Simulation summary

PBEsol+DMFT gives HgPd4O8 (R-3m, No. 166) a calculated band gap of 0.35 eV.
HSE06 hybrid DFT gives Pb2ScBiO6 (R-3) (+1.5% uniaxial strain along [0001], other dimensions held) a calculated band gap of 2.77 eV.